Calculated properties

r2SCAN-D4/SMD//B3LYP-D4 run on aqueous cleavage of the Si-N bond of Si(OH)-NH at a corner of the cage Si4(NH)6, whose other corners bear H (a cluster model of silicon nitride) by water, direct mechanism in pure water, no adduct, 3 extra explicit H2O (remark: this method missed its lab check; the change with temperature is unreliable; ωB97M-V's Si-N barriers are far below those from measured etch rates) finished: log10 of the Eyring rate constant per bond (s⁻¹) in pure water at 80 °C = 4.6, log10 of the Eyring rate constant per bond (s⁻¹) in pure water at 160 °C = 4.5
CCSD(T)//PBE0-D3(BJ) run on gas-phase reaction Al(N(CH3)2)2(hfac) → AlH(N(CH3)2)(hfac) + CH3NCH2, hfac: hexafluoroacetylacetonate (remark: the same calculation in ωB97M-V missed its lab check on main-group barriers) finished: activation enthalpy of an individual reaction step at 298 K = 221.3 kJ mol⁻¹
r2SCAN+rVV10 run on Si(100) 2×1 with both atoms of every dimer bearing one H, etch step Cl(g) → Cl (on its neighbour Si), with none of the surface's bonds parted (the first reaction of Cl• near the Si-Si back bond of (*Si)2SiCl2; once the site has reacted with 1 HCl), 1.18 nm² supercell (remark: its electronic state is in doubt; the etchant has already bound at the start; the saddle may be that of another motion; without the halogen atom's spin-orbit coupling) finished: ΔZPE of the transition state relative to the separated reactants = 0.01 eV
DFT-r2SCAN run on Sn substituted at the Ta position in non-crystalline Ta₂N, averaged over sites (remark: a learned potential made the glass) finished: Bader partial charge of tin = -0.10 e, Bader volume of Sn = 19.9 Å3, Sn magnetic moment = 0.0 Bohr magnetons, distance from Sn to its nearest neighbor = 2.42 Å
RPBE//rev-vdW-DF2 run on BNB(ads) on Ru(101̄5) (remark: the same calculation in rev-vdW-DF2 missed its lab check) finished: formation energy E_f with respect to gaseous BH₃, NH₃ and H₂ = -2.99 eV
r2SCAN+rVV10 run on rock salt Al0.67Sc0.33N with B on 4.17% of the cation sites, stress-free, one quasi-random Al30Sc16B2N48 cell finished: average effective coordination number of N = 5.0, average length of bonds to N = 2.010 Å
DFT-PBEsol run on wurtzite GaN with Zn on 16.7% of the cation sites and Zr on 16.7% of the cation sites, (0001) film at +2% biaxial strain, one quasi-random Ga32Zn8Zr8N48 cell, single domain (remark: the same calculation in r2SCAN+rVV10 missed its lab check) finished: clamped-film piezoelectric coefficient d33,f along the film normal = 10.67 pm/V
RPBE//rev-vdW-DF2 run on adsorbed SiH₃ on the silicon-terminated (111) surface of C54-phase TiSi₂ already bearing 7.3 chlorine adatoms per square nanometer, supercell area of 1.36 nm² (remark: the same calculation in rev-vdW-DF2 missed its lab check on clean surfaces; the surface itself rearranges; the layer rearranges into a lower form than its reference; an adsorbed state may be short-lived; the layer has a lower arrangement that the search missed; may include a further rebuilding of the surface) finished: E_form using SiH₄ gas and H₂ gas as references = -0.05 eV, ΔE_ads relative to the clean surface (positive = weaker adsorption) = -0.07 eV
DFT-HSE06 run on tetragonal P42/nmc ZrO₂ co-doped with Al on 6.25% of cation sites and F on 3.12% of anion sites, stress-free, Zr₃₀Al₂O₆₂F₂ SQS supercell, one configuration (remark: the same calculation in r2SCAN+rVV10 missed its lab check) finished: tr(ε^S)/3 (static, relative) = 40.4, minimum principal value of the static relative permittivity tensor at fixed strain = 19.2, middle principal static relative permittivity at fixed strain = 49.2, ε_max^S (static, largest principal value) = 52.9
DD-PBE0 on HSE06 geometries run on alpha-quartz SiO2 in P3221, Fe on Si's site, charge -2, spin 2, about C2 symmetry, nucleus: Fe with 4 O at 1.95 Å, part of the defect and with the most spin finished: Voronoi atomic spin population ρ = 3.749 electrons
DFT (LDA) run on perovskite-phase PbZrO₃, zero-stress R3c structure, apc ≤ bpc ≤ cpc, single domain, fixed strain, T = 0 K (remark: not checked against measurements; the cell is polar, so this may be a frozen ferroelectric's response) finished: static dielectric constant along a = 65.9, static dielectric constant along b = 68.0, c-axis static dielectric constant = 68.0
r2SCAN+rVV10 run on bulk HfF₄ crystal in C2/c, etch reaction HfF4(s) + 4 HBr(g) → HfBr4(g) + 4 HF(g) finished: energy of the overall reaction per atom removed = 3.48 eV
PBE0-D3(BJ)/SMD//B3LYP-D4 run on aqueous cleavage of the Si-O bond of Si(OH)3-OH by HF2⁻ with NH4⁺, associative mechanism, 3 additional explicit waters, preformed etchant complex at 1 mol/L (remark: this method missed its lab check) finished: Gibbs free energy of activation ΔG‡ at 25 °C for the greatest climb from the reactants or any previously reached minimum = 46.8 kJ mol⁻¹, log10 of the per-bond transition state theory rate in s⁻¹ at 25 °C with 1 M preformed etchant complex = 4.6
r2SCAN+rVV10//rev-vdW-DF2 run on the reaction NH2NH* → NH2* + NH* on Mo(321) (remark: the same calculation in rev-vdW-DF2 missed its lab check) finished: Ea from the adsorbed reactant = 0.58 eV
r2SCAN+rVV10 run on Ag_4 cluster adsorbed on a freestanding MoS₂ monolayer with a top-side S vacancy concentration of 1/16, before reaction with the surface (remark: this method missed its lab check; the flat form isn't level) finished: energy of the heaped or upright form less the flat-lying form = -0.48 eV
HSE06 on r2SCAN+rVV10 geometries run on polar orthorhombic (Pca21) Hf0.5Zr0.5O2 with Sc on 6.25% of the cation sites and compensating vacancies on 1.56% of the O sites, (111) film at +2% biaxial strain, one quasi-random Hf15Zr15Sc2O63 cell, uniform polarization reversal through the tetragonal structure finished: calculated Eg (at the transition state) = 5.37 eV